First-principles data

## monoclinic Se2Te (C2)
optPBE-vdW results
remark: doubtful: it relaxed to a cell whose proportions differ from the given one's by over 8%
lowest Γ-point phonon frequency excluding acoustic modes (imaginary reported as negative): 98.87 cm-1

## cubic CaAgRhH6 (F-43m), -0.75% [001] uniaxial strain
r2SCAN results
lowest Γ-point phonon frequency excluding acoustic modes (imaginary reported as negative): 57.25 cm-1
direction-averaged optical dielectric constant: 5.101
mean long-wavelength refractive index: 2.258
birefringence (n_e − n_o): -0.004

## tetragonal CsMg4PAs2 (P4/mmm), +1% biaxial strain parallel to (100)
MACE-MPA-0 (machine-learned potential) results
lowest Γ-point phonon frequency excluding acoustic modes (imaginary reported as negative): 24.17 cm-1

## monoclinic hafnium trisulfide (HfS3) (P21/m), +3% [010] uniaxial strain
HSE06+D3 results
lowest Γ-point phonon frequency excluding acoustic modes (imaginary reported as negative): 70.17 cm-1

## LuYO4 (Cm)
PBEsol results
lowest Γ-point phonon frequency excluding acoustic modes (imaginary reported as negative): 120.2 cm-1
direction-averaged optical dielectric constant: 4.284
directionally averaged lattice thermal conductivity κ_L at 300 K: 14.74 W/(m·K)
lattice thermal conductivity (κ_xx + κ_yy + κ_zz)/3 at 300 K with one isotope per element: 14.74 W/(m·K)
mean long-wavelength refractive index: 2.070

## In3Ga3AlAs7 (R3m), on the lattice of In3Ga3AlSb7
PBEsol results
lowest Γ-point phonon frequency excluding acoustic modes (imaginary reported as negative): 27.12 cm-1

## monoclinic Ge5C3 (Cm), +1% biaxial strain parallel to (001)
r2SCAN results
lowest Γ-point phonon frequency excluding acoustic modes (imaginary reported as negative): 81.96 cm-1

## ZrPdP (P-62m)
PET-OMat-S (machine-learned potential) results
lowest Γ-point phonon frequency excluding acoustic modes (imaginary reported as negative): 101.6 cm-1

## SnO (Pmn21), -1% biaxial strain in the (001) plane
LDA results
remark: doubtful: it relaxed to a cell whose proportions differ from the given one's by over 8%
lowest Γ-point phonon frequency excluding acoustic modes (imaginary reported as negative): 99.97 cm-1

## RuPt (P4/mmm)
PBEsol results
lowest Γ-point phonon frequency excluding acoustic modes (imaginary reported as negative): 163.1 cm-1

## orthorhombic ordered Mg0.25Cd0.25Zn0.5O (Pmm2)
PBEsol results
lowest Γ-point phonon frequency excluding acoustic modes (imaginary reported as negative): 71.31 cm-1

## monoclinic ordered CdS0.25Se0.5Te0.25 (C2/m)
r2SCAN results
lowest Γ-point phonon frequency excluding acoustic modes (imaginary reported as negative): -37.28 cm-1

## tetragonal CaSnS2 (P4/mmm)
vdW-DF3-opt2 results
lowest Γ-point phonon frequency excluding acoustic modes (imaginary reported as negative): 60.41 cm-1

## orthorhombic aluminum tetraoxycarbide (Al4CO4) (Cmc21)
PBEsol results
lowest Γ-point phonon frequency excluding acoustic modes (imaginary reported as negative): 150.5 cm-1

## orthorhombic CdBe3S3Se (Pmm2), -1.5% [100] uniaxial strain
PBEsol results
lowest Γ-point phonon frequency excluding acoustic modes (imaginary reported as negative): 64.64 cm-1

## rhombohedral Ti2Hf5C7 (R3m)
r2SCAN results
lowest Γ-point phonon frequency excluding acoustic modes (imaginary reported as negative): 41.88 cm-1